r2SCAN meta-GGA gives a (0001) film of Ag (about 7 Å thick, with In for the outermost Ag) (remark: doubtful) an electronic DOS in a window of about ±0.2 eV centered on the Fermi energy of 0.291 states/eV per atom.

r2SCAN meta-GGA gives the (001) rock-salt yttrium monobismuthide surface (t_film = 18.7 Å) (remark: doubtful: it includes the strain energy of another functional's geometry) a surface energy σ of 0.5 J m⁻².

DFT (PBEsol) predicts that the (001) diamond cubic elemental silicon surface [Fd-3m, no. 227] (slab thickness 5.4 Å, H-passivated) has an excess energy per unit surface area vs. the bulk and free H2 molecules of 0.487 J m⁻².

PBE0@PBE predicts that the (001) trirutile magnesium ditantalate surface (t_film = 13.8 Å) has an ionisation energy of 9.1 eV.

rev-vdW-DF2 gives a 2D form of germanium carbide [P-6m2, no. 187] (3-layer) a mean NN distance of 1.866 angstrom and an avg. interlayer spacing of 3.522 angstrom.

DFT-LDA gives the (110) CrW2HfN2 surface [P4mm, no. 99] (t_film = 4.3 Å) (remark: doubtful) a calculated bandgap energy of 0.0 eV.

HSE06@PBE predicts that the (11-20) surface of Cd2HgS2Se [P3m1] (8.5 Å film) has a calculated direct gap E_g,dir of 1.969 eV.

PBE+D3(BJ) gives a sheet of ZrPtSe4 [P2/m] (1 layer) a mean NN distance of 2.581 angstrom, a thickness excluding van der Waals radii of 3.257 angstrom, a lattice parameter along the a axis of 3.735 angstrom and a length of lattice vector b of 6.074 angstrom.

r2SCAN meta-GGA predicts that the (100) HgCd2Mg2TeSe4 surface [C2, no. 5] (t_film = 4.8 Å) has a surface energy σ of 0.6 J m⁻².

rVV10 predicts that In2SeS [R3m, no. 160] has a bulk modulus B of 30 GPa.

HSE03 predicts that the (11-20) surface of CdHgSSe [R3m] (4.2 Å film) has an ionisation energy of 6.1 eV.

DFT (PBE) predicts that the point defect Nb_W[0] in NbWS2Se2 [P-6m2, no. 187] (simulation box of 24 atoms) has an electronic DOS in a window of about ±0.4 eV centered on the Fermi energy of 0.491 states/eV per atom.

SevenNet-l3i5+D3(BJ) (machine-learned potential) gives a 2D form of Ga3SeS2 [C2/m, no. 12] (2-layer) a cleavage energy E_cl of 0.3 J m⁻².

PET-MAD-S 1.6+D3(BJ) (machine-learned potential) predicts that SnZrS4 [P2/m, no. 10] has a mean atomic volume of 23 Å³/atom.

PBE+D3(BJ) predicts that the point defect Bi_Zn in a sheet of indium zinc sulfide (in-plane ε_xx = ε_yy = +1.2%, 1/4 substitution) (remark: doubtful) has a total spin moment per cell of 0.188 μB and a largest single-site spin moment (m_max) of 0.010 μB.

DFT (PBE) predicts that the (110) surface of Li2PtSb [F-43m] (4.5 Å film) has an E_vac − E_F of 3.7 eV.